Simulation summary

Q: What does r2SCAN with spin–orbit coupling give for n-type carriers in tetragonal LaYS2F2 (P4mm)?
A: The Seebeck coefficient S at T = 300 K and doping concentration 1e+18 cm⁻³ is -406 μV K⁻¹, the Seebeck coefficient S at T = 300 K and doping concentration 1e+19 cm⁻³ is -215 μV K⁻¹ and the Seebeck coefficient S at T = 300 K and doping concentration 1e+20 cm⁻³ is -70 μV K⁻¹.